DFT results

a single Al atom adsorbed on Ag(111) at a biaxial strain of −3% was studied in r2SCAN+rVV10, where its shortest adatom–Ag bond length at the global-minimum site equals 2.59 Å, its vertical distance above the outermost atom of the clean surface, at the minimum-energy site equals 2.00 Å, its Bader charge at the most stable site equals 0.77 e, its unsigned Hirshfeld spin moment of the adatom in its ground-state adsorption site equals 0.00 Bohr magnetons and its hcp−fcc hollow-site energy difference equals 0.030 eV.